First-principles data

| compound | symmetry | case | theory | remark | surface energy per unit area [J/m2] |
|---|---|---|---|---|---|
| LuCu<sub>2</sub>Si<sub>2</sub> | #139 | (100)-oriented surface, 5.8 Å film | DFT-HSE06 | doubtful: it includes the strain energy of another functional's geometry | 1.78 |